Calculated properties

monoclinic Mg16Cr7AsN24 in Pm | HSE | computed band gap 1.82 eV